Computed values

CaCuO<sub>2</sub> (#123), nickel substituting for copper, 1 of 8 replaced
functional: DFT-LDA
net spin magnetisation per cell: 0.003 μ_B
largest atomic spin magnetic moment: 0.001 μ_B

TaW4Ge2Si8 (I4/mmm), Ga substituting for Ge, 25% Ga
functional: SG4
average DOS within approximately ±0.4 eV of the Fermi level: 0.197 states/eV per atom

Cd<sub>6</sub>SSe<sub>4</sub>Te (#8), neutral cadmium vacancy (site 5 of 6), relative to the pure elements, supercell of 36 atoms
functional: HSE06 hybrid DFT
remark: doubtful: it includes the strain energy of another functional's geometry
E<sub>f</sub>: 4.27 eV

In<sub>4</sub>Sn<sub>5</sub> (#139), neutral tin vacancy (next to 8 In and 4 Sn), 27-site supercell
functional: HSE06 hybrid DFT
average DOS within approximately ±0.4 eV of the Fermi level: 0.432 states/eV per atom

MnPtGe (#187), (11-20) slab, film 8.5 angstroms in thickness
functional: MS-B86bl
remark: doubtful: it includes the strain energy of another functional's geometry
surface energy γ: 1.36 J m-2

In<sub>2</sub>AlN<sub>2</sub>P (#5)
functional: r2SCAN meta-GGA
average volume per atom: 16.7 Å³ per atom

RhAuCuZn (#216), neutral rhodium vacancy, relative to the pure elements, supercell of 32 atoms
functional: PET-OMat-S (machine-learned potential)
E<sub>f</sub>: 0.61 eV

HfTiSb (#129)
functional: DFT-LDA
average DOS within approximately ±0.4 eV of the Fermi level: 0.679 states/eV per atom

KCr<sub>5</sub>S<sub>8</sub> (#12), neutral sulfur vacancy (site 2 of 4), 28-site supercell
functional: DFT (PBEsol)
remark: not the ground state; doubtful: the moment doesn't fit the electron count, so bands are partly filled on this k-mesh
net spin magnetisation per cell: 29.87 μ_B
largest atomic spin magnetic moment: 2.848 μ_B

SnGeTe<sub>3</sub> (#46)
functional: DFT-LDA
remark: without LO-TO splitting
highest Γ-point phonon frequency: 165 cm-1

PdPtSn (#189), bismuth substituting for tin (next to 6 Pd and 3 Pt), 1 of 9 replaced
functional: HSE12s
average DOS within approximately ±0.4 eV of the Fermi level: 0.194 states/eV per atom

Si6C (R3m), S substituting for C (site 1 of 2), 1 in 8
functional: r2SCAN meta-GGA
average DOS within approximately ±0.4 eV of the Fermi level: 0.049 states/eV per atom

TiNb<sub>3</sub>Co<sub>4</sub>Si<sub>4</sub> (#6)
functional: DFT (PBEsol)
average volume per atom: 14.7 Å³ per atom

TaRuP (#62), chromium substituting for ruthenium, 1 of 8 replaced
functional: DFT (PBEsol)
substitution energy E<sub>sub</sub>: 0.46 eV

Zr<sub>6</sub>Fe<sub>7</sub> (#166)
functional: PBEsol+DMFT
maximum long-time d-shell magnetic moment in the paramagnetic phase: 0.833 μ_B
max. d-shell μ<sub>inst</sub>: 1.986 μ_B
quasiparticle mass renormalization: 1.933

CrFe<sub>5</sub>Al<sub>4</sub> (#123)
functional: DFT (PBEsol)
length of lattice vector a: 2.811 angstrom
lattice constant c: 14.26 angstrom
density ρ: 6.471 g/cc
average distance from each atom to its closest neighbor: 2.427 angstrom
min. internuclear distance: 2.390 angstrom

RbMnP (#129), (101) slab, film 14.5 angstroms in thickness
functional: DFT (PBEsol)
surface energy γ: 0.63 J m-2

monoclinic InVO<sub>4</sub> (#12)
functional: r2SCAN+D3(BJ)-ATM
calculated largest gap near E<sub>F</sub>: 3.361 eV
calculated gap between the highest occupied and lowest unoccupied levels: 3.361 eV

Na2LiTeF (P4/mmm)
functional: r2SCAN meta-GGA
calculated band gap E<sub>g</sub>: 3.25 eV

CoB<sub>2</sub>SnO<sub>6</sub> (#148), bismuth substituting for tin, 1 of 4 replaced
functional: HLE17
remark: doubtful: the moment doesn't fit the electron count, so bands are partly filled on this k-mesh
calculated largest gap near E<sub>F</sub>: 1.821 eV
calculated gap between the highest occupied and lowest unoccupied levels: 0.000 eV

Ti<sub>8</sub>Ta<sub>2</sub>Rh (#2)
functional: HSE06 hybrid DFT
average DOS within approximately ±0.4 eV of the Fermi level: 0.722 states/eV per atom

Ni<sub>5</sub>AgIn<sub>9</sub> (#157)
functional: DFT (PBEsol)
average DOS within approximately ±0.4 eV of the Fermi level: 0.304 states/eV per atom
isotropic shear modulus μ (Hill approximation): 49.51 GPa
VRH Young's modulus: 128.3 GPa
single-crystal elastic constant C11: 162.3 GPa
single-crystal elastic constant C12: 84.93 GPa
single-crystal elastic constant C13: 59.71 GPa

HfTe2 (R-3m), sheet, 2 layers
functional: rev-vdW-DF2
remark: doubtful
work function φ: 4.93 eV

Y4Hf2As5P (Cm)
functional: r2SCAN meta-GGA
mean separation ⟨d⟩ between hafnium and its 6 closest neighbors: 2.729 angstrom